First-principles data

Within BEEF-vdW, InGaAl2Sb3As in Cm is found to have a vt (polycrystal) of 2.427 km s⁻¹ and a Debye temperature from elastic constants of 257.6 K.
Within Stillinger-Weber (force field), Cd2Hg2SSe2Te in C2 is found to have a vt (polycrystal) of 1.857 km s⁻¹ and a Debye temperature from elastic constants of 202.2 K.
Ti4Al3Ag in I4/mmm was studied in PET-OMAD-S (machine-learned potential), where its vt (polycrystal) equals 3.303 km s⁻¹ and its Debye temperature from elastic constants equals 436.1 K.
Within MACE-MPA-0 (machine-learned potential), Hf6Mn3Ni2Ir in Immm is found to have a vt (polycrystal) of 2.157 km s⁻¹ and a Debye temperature from elastic constants of 284.3 K.
Within DFT-r2SCAN, Eu2Rh4AsP3 in Amm2 is found to have a vt (polycrystal) of 2.729 km s⁻¹ and a Debye temperature from elastic constants of 355.4 K.
Within DFT-HSE06, CaMgPtGaO6 in R3 is found to have a vt (polycrystal) of 3.224 km s⁻¹ and a Debye temperature from elastic constants of 486.9 K.
VGa in Cmmm was studied in DFT-r2SCAN, where its vt (polycrystal) equals 3.187 km s⁻¹ and its Debye temperature from elastic constants equals 442.7 K.
RuIr3Ga4 in Im-3m was studied in PET-OMAD-S (machine-learned potential), where its vt (polycrystal) equals 2.477 km s⁻¹ and its Debye temperature from elastic constants equals 345.9 K.
Within DFT-PBEsol, ordered Sr0.5Ca0.5N6 in F222 is found to have a vt (polycrystal) of 2.884 km s⁻¹ and a Debye temperature from elastic constants of 399.7 K.
Mg2CdIr9 in Imm2 was studied in MACE-MPA-0 (machine-learned potential), where its vt (polycrystal) equals 2.317 km s⁻¹ and its Debye temperature from elastic constants equals 313.9 K.
Na2In2TeSe3 in C2 was studied in DFT-PBEsol, where its vt (polycrystal) equals 1.221 km s⁻¹ and its Debye temperature from elastic constants equals 129.7 K.
Ga4As2BiP in I-4 was studied in DFT-PBEsol, where its vt (polycrystal) equals 2.543 km s⁻¹ and its Debye temperature from elastic constants equals 291.7 K.
Within PET-OMat-S (machine-learned potential), TaTi2Mo9 in Immm is found to have a vt (polycrystal) of 2.799 km s⁻¹ and a Debye temperature from elastic constants of 371.8 K.
Within MEAM (force field), CrCoNi3 in Cm is found to have a vt (polycrystal) of 2.961 km s⁻¹ and a Debye temperature from elastic constants of 442.8 K.
Ta2PtPd in Cmmm was studied in optB88-vdW, where its vt (polycrystal) equals 2.374 km s⁻¹ and its Debye temperature from elastic constants equals 311.7 K.
Within DFT-PBEsol, CdSb2 in Pna21 is found to have a vt (polycrystal) of 1.672 km s⁻¹ and a Debye temperature from elastic constants of 170.3 K.